formula & space group & case & theory & remark & electron work function [eV] & expt. \\
\hline
(0 1 0) TaTiO4 surface & Cmmm & 10.1 Å thick layer & r²SCAN+rVV10 & - & 4.20 & - \\
(0 0 1) alpha-Fe surface & - & 5.7 Å thick layer & GGA-PBE & - & 3.96 & work function 4.68 eV (bcc, single crystal, (001) face) \\
(0 1 0) ordered W0.5Mo0.5 surface & Cmmm & 4.4 Å thick layer & RPBE & - & 4.31 & - \\
(1 1 0) TiSi surface & Fm-3m & 3.6 Å thick layer & GGA-PBE & - & 4.56 & - \\
(1 0 0) FeB-type HfSi surface & - & 10.3 Å thick layer & GGA-PBEsol & - & 2.51 & - \\
(10-10) MgLi5 surface & P-62m & 9.1 Å thick layer & GGA-PBE & - & 3.00 & - \\
tetrataenite (FeNi) & - & (1 1 0) slab, 7.0 Å thick layer & GGA-PBE & - & 4.37 & - \\
GeBi2Te4 & - & I substituting for Te (3-fold site) in a sheet, 1 in 16 & GGA-PBE & doubtful & 4.03 & - \\
AgAl & I41/amd & (001) surface, 12.5 Å film & r²SCAN & - & 4.59 & - \\
SnSeTe & - & I substituting for Se in a sheet, 25% I & r²SCAN & doubtful & 5.25 & - \\
VO2 & - & (100)-oriented film, ca. 9 Å thick, outermost oxygen exchanged for sulfur & GGA-PBE & - & 5.89 & - \\
(10-10) Ti surface & P6/mmm & 10.6 Å thick layer & GGA-PBEsol & - & 3.56 & Ti (P63/mmc): work function 4.33 eV (clean surface in vacuum) \\
FeCoPd2 & Pmmm & (110) surface, 4.4 Å film & GGA-PBE & - & 4.85 & - \\
(1 1 0) SnTiTe4 surface & Imma & 11.4 Å thick layer & GGA-PBE & - & 4.74 & - \\
GeBiSbTe4 & R3m & two-dimensional (2D) nanosheet, 2-layer stack & SCAN & doubtful & 4.39 & - \\
MnP-type NiSi & Pnma & (100) surface, 5.1 Å film & GGA-PBEsol & - & 4.94 & NiSi (Pnma): work function 4.84 eV \\
Nb2CS2 & - & two-dimensional (2D) nanosheet & LDA & - & 5.82 & - \\
(1 0 0) MoGeSi surface & I4mm & 4.9 Å thick layer & GGA-PBE & - & 4.81 & - \\
NbP & I41md & (110) surface, 7.0 Å film & GGA-PBEsol & - & 3.98 & - \\
PdPtGeSi & Pmn21 & (100) surface, 3.6 Å film & GGA-PBE & - & 4.75 & - \\
(10-10) SiC surface & P6_3/mmc & 9.9 Å thick layer & r²SCAN+rVV10 & - & 6.26 & SiC (phase not stated): work function 3.5 eV (thermionic emission) \\
(1 1 0) Ni2Fe surface & I4/mmm & 8.9 Å thick layer & LDA & - & 5.01 & - \\
(1 1 0) AuNi2Ir surface & Pmmm & 6.5 Å thick layer & GGA-PBE & - & 5.20 & - \\
(0 1 0) Ti2ZrN3 surface & Immm & 4.4 Å thick layer & r²SCAN & - & 2.53 & - \\